First-principles data

TASK predicts that a regular O atom (as a self-trapping site) near the interface of amorphous Al2O3 on amorphous InGaZn4O7 (d = 3.0 Å from interface 1 into a-Al2O3, local coordination 2 × Al) (remark: one site in one model; one charge is only metastable; the glass itself may hold the carrier; the same calculation in HSE06 missed its lab check) has a thermodynamic transition level ε(+1/0) relative to the valence band maximum of amorphous InGaZn4O7 of -0.77 eV.